| Formula | System | Method | Remark | Result |
|---|---|---|---|---|
| F-decorated O vacancy near the interface of amorphous HfO₂ on amorphous InGa₃Zn₂O₈ | 0.7 Å deep in a-InGa₃Zn₂O₈, measured from interface 2 | HISS | one site in one model; a lower structure may be missing; not checked against measurements | DFT reaction energy of passivation against F₂ molecules, E_F at mid-gap in amorphous InGa₃Zn₂O₈ (negative values exothermic) -3.05 eV; ΔE_pass for HF → passivated defect + 1/2 H₂, E_F at midgap of a-InGa₃Zn₂O₈ (negative = exothermic) 0.00 eV |
| a-InGaZnO (In:Ga:Zn = 2:3:1) | O atom (bonded to 3 Ga at 1.83 to 1.96 Å), pristine, quenched model 2 | HSE06 on r2SCAN geometries | such values missed their lab check; a learned potential made the glass | C_Q(¹⁷O) 5.46 MHz |
| dried amorphous SiO2, with strained, exposed Si and 1.4 free OH per nm² | C atom (in C6H16HfN2; bonded to 3 H and N; C-N 1.44 Å) of reacted Hf(NEtMe)4 (split into C6H16HfN2 (on O and Si) and 2 × C3H8N (on Si)), coverage 0.69 per nm² | r2SCAN on r2SCAN+rVV10 geometries | one small patch, and a learned potential made the glass; the surface is metastable, as it has a lower form; other products may be lower | ground-state partial charge on C from Bader analysis 0.41 e; q_Bader(C) with the core hole (hole charge included) -0.73 e; Bader electrons gained by the adsorbate upon core-hole creation (overestimates the charge transfer) 0.17 |
| Al-doped rutile TiO₂ with 2 Al replacing Ti and 1 O vacancy per 16 formula units | lowest arrangement found, (100) film at -1% biaxial strain, space group Cm, the ideal rutile cell's axes | PBEsol on r2SCAN+rVV10 geometries | not checked against measurements; the rutile cell can't hold a distortion that may lower it | mean Z*_aa(O) -2.76 e; average O Born charge Z* parallel to b -2.68 e; mean Born effective charge Z*_cc of O -3.44 e |